First-principles data

- Fr6Se2IBr in P-6m2, +2% biaxial strain in the (0001) plane, other dimensions held: r²SCAN lowest Γ-point phonon frequency excluding acoustic modes (imaginary reported as negative) -31.06 cm⁻¹, one-third of the trace of the high-frequency dielectric tensor 3.078, mean long-wavelength refractive index 1.754
- HfCu3S4 in P-43m, on the lattice of HfAg3S4: HSE06 lowest Γ-point phonon frequency excluding acoustic modes (imaginary reported as negative) -102.8 cm⁻¹
- CuIrSc$_{2}$ in Fm$\bar{3}$m, no. 225, +2.4% (110) biaxial strain: PBEsol lowest Γ-point phonon frequency excluding acoustic modes (imaginary reported as negative) 84.28 cm⁻¹
- rock-salt PbSe, -0.5% (110) biaxial strain: vdW-DF-cx lowest Γ-point phonon frequency excluding acoustic modes (imaginary reported as negative) 57.84 cm⁻¹
- Al$_{3}$Co$_{2}$Ni in P4/mmm, no. 123: PET-OMat-S (machine-learned potential) lowest Γ-point phonon frequency excluding acoustic modes (imaginary reported as negative) 154.4 cm⁻¹
- In$_{2}$Si$_{2}$O$_{7}$ in C2/m, no. 12, -2.4% strain applied along the [010] axis: r²SCAN lowest Γ-point phonon frequency excluding acoustic modes (imaginary reported as negative) 110.8 cm⁻¹, one-third of the trace of the high-frequency dielectric tensor 3.224, mean long-wavelength refractive index 1.796
- γ-H4NBr in P4/nmm, +0.75% uniaxial strain along [100]: r2SCAN+D3(BJ) lowest Γ-point phonon frequency excluding acoustic modes (imaginary reported as negative) 72.93 cm⁻¹
- RhRbTe$_{2}$ in R$\bar{3}$m, no. 166: PBEsol lowest Γ-point phonon frequency excluding acoustic modes (imaginary reported as negative) 62.95 cm⁻¹
- ZrCo2P2 in I4/mmm: HSE12 lowest Γ-point phonon frequency excluding acoustic modes (imaginary reported as negative) 149.4 cm⁻¹
- PbOsNbLi in F$\bar{4}$3m, no. 216, in the LiNbOsSn lattice: r²SCAN lowest Γ-point phonon frequency excluding acoustic modes (imaginary reported as negative) 161.2 cm⁻¹, one-third of the trace of the high-frequency dielectric tensor 23.86, mean long-wavelength refractive index 4.885, n$_{e}$ − n$_{o}$ 0.000
- Sc4PSb3 in Cmmm: r²SCAN lowest Γ-point phonon frequency excluding acoustic modes (imaginary reported as negative) 83.17 cm⁻¹
- GaKTe$_{2}$ in I$\bar{4}$2d, no. 122: BEEF-vdW lowest Γ-point phonon frequency excluding acoustic modes (imaginary reported as negative) 27.97 cm⁻¹
- Hf$_{2}$Ge in I4/mcm, no. 140: PBEsol lowest Γ-point phonon frequency excluding acoustic modes (imaginary reported as negative) 94.70 cm⁻¹
- AuCuPd$_{2}$V$_{6}$ in Amm2, no. 38, -2% strain applied along the [001] axis: r²SCAN lowest Γ-point phonon frequency excluding acoustic modes (imaginary reported as negative) 69.16 cm⁻¹
- Sn$_{3}$Co$_{6}$V$_{2}$Ti in Immm, no. 71, under 16 GPa: r²SCAN lowest Γ-point phonon frequency excluding acoustic modes (imaginary reported as negative) 78.51 cm⁻¹
- Au$_{3}$Pt$_{2}$ in R$\bar{3}$m, no. 166, (0001)-plane biaxial strain: +2%, cell clamped out of plane: r²SCAN lowest Γ-point phonon frequency excluding acoustic modes (imaginary reported as negative) 29.02 cm⁻¹
- Ni$_{9}$Mo$_{2}$Ti in Fmmm, no. 69: r²SCAN lowest Γ-point phonon frequency excluding acoustic modes (imaginary reported as negative) 96.40 cm⁻¹
- MoVSi$_{3}$Ge in Cm, no. 8, +4.5% (100) biaxial strain: PET-MAD-S 1.6 (machine-learned potential) lowest Γ-point phonon frequency excluding acoustic modes (imaginary reported as negative) 144.6 cm⁻¹
- ordered CdS$_{0.5}$Se$_{0.25}$Te$_{0.25}$ in R3m, no. 160, -0.75% strain applied along the [1$\bar{1}$00] axis: Stillinger-Weber (force field) lowest Γ-point phonon frequency excluding acoustic modes (imaginary reported as negative) 47.15 cm⁻¹
- Ag$_{4}$S$_{3}$O$_{3}$ in P1, no. 1, +2% (100) biaxial strain: PBEsol lowest Γ-point phonon frequency excluding acoustic modes (imaginary reported as negative) 72.70 cm⁻¹
- CoRhCaP$_{2}$ in I$\bar{4}$m2, no. 119: MACE-MPA-0 (machine-learned potential) lowest Γ-point phonon frequency excluding acoustic modes (imaginary reported as negative) 115.1 cm⁻¹
- GdZnAsO in R-3m: SevenNet-0 (machine-learned potential) lowest Γ-point phonon frequency excluding acoustic modes (imaginary reported as negative) 54.74 cm⁻¹
- PbGeSi$_{3}$ in R3m, no. 160: PET-MAD-S 1.6 (machine-learned potential) lowest Γ-point phonon frequency excluding acoustic modes (imaginary reported as negative) 34.79 cm⁻¹
- PdCuBa$_{4}$O$_{6}$ in C2/m, no. 12: PBEsol lowest Γ-point phonon frequency excluding acoustic modes (imaginary reported as negative) 85.34 cm⁻¹
- Sc$_{2}$OSeF$_{2}$ in R$\bar{3}$m, no. 166: HSE06 lowest Γ-point phonon frequency excluding acoustic modes (imaginary reported as negative) 83.14 cm⁻¹
- TlAgSe$_{2}$ in R$\bar{3}$m, no. 166, +1.2% (11$\bar{2}$0) biaxial strain: PET-MAD-S 1.6 (machine-learned potential) lowest Γ-point phonon frequency excluding acoustic modes (imaginary reported as negative) 41.70 cm⁻¹
- CuRuMo$_{2}$ in Fm$\bar{3}$m, no. 225: LDA lowest Γ-point phonon frequency excluding acoustic modes (imaginary reported as negative) -122.0 cm⁻¹
- ZrS$_{2}$ in R$\bar{3}$m, no. 166, under 1.5 GPa: PET-OMAD-S+D3(BJ) (machine-learned potential) lowest Γ-point phonon frequency excluding acoustic modes (imaginary reported as negative) 171.4 cm⁻¹
- W$_{2}$SO$_{5}$ in P4mm, no. 99, (110)-plane biaxial strain: +1.5%, cell clamped out of plane: PBEsol (remark: doubtful: it relaxed to a cell whose proportions differ from the given one's by over 8%) lowest Γ-point phonon frequency excluding acoustic modes (imaginary reported as negative) -109.8 cm⁻¹
- Zn$_{2}$SrF$_{6}$ in C2/m, no. 12, +1.2% (001) biaxial strain: r²SCAN lowest Γ-point phonon frequency excluding acoustic modes (imaginary reported as negative) 76.87 cm⁻¹, one-third of the trace of the high-frequency dielectric tensor 2.143, mean long-wavelength refractive index 1.464
- Zn$_{2}$Ag$_{2}$Sr$_{3}$P$_{4}$ in P$\bar{3}$m1, no. 164: r²SCAN lowest Γ-point phonon frequency excluding acoustic modes (imaginary reported as negative) 51.27 cm⁻¹
- CsKRb2Mg4P4 in I4mm, +2% biaxial strain in the (100) plane, other dimensions held: r²SCAN lowest Γ-point phonon frequency excluding acoustic modes (imaginary reported as negative) 58.58 cm⁻¹, one-third of the trace of the high-frequency dielectric tensor 5.519, mean long-wavelength refractive index 2.349